| formula | case | method | remark | longest intra-adsorbate Ti-C bond length [Å] | longest intra-adsorbate C-C bond length [Å] |
|---|---|---|---|---|---|
| Ti(C6H6)2 adsorbate on the Si termination of TiSi2(111) (C54 structure) with an existing chlorine adlayer of 8.8 atoms nm⁻² | 1.82 nm² cell | rev-vdW-DF2 | the surface itself rearranges; an adsorbed state may be short-lived; the layer has a lower arrangement that the search missed; may include a further rebuilding of the surface | 2.45 | 1.43 |